Calculated properties

Fe2Mn3Ni3 [P-4m2], on the lattice of Fe2Pt3Ni3 by LDA -> net moment 1.95 μB per atom
YRu2P2 (yttrium ruthenium phosphide) [I4/mmm, #139], uniaxial [001] strain of +2% by r2SCAN -> mean transverse strain -0.366 %